Computed values

With r²SCAN+rVV10, we obtain for a lone Sn atom on free-standing graphene with a divacancy edge-decorated by one H per rim atom (4 rim atoms) (remark: not checked against measurements) a through-sheet diffusion barrier from where the atom lands of 2.89 eV.
Calculations on Ag (single atom) / free-standing pristine 1L 1H-MoSe2 with r²SCAN+rVV10 (remark: not checked against measurements) yield a through-sheet diffusion barrier from where the atom lands of 4.03 eV.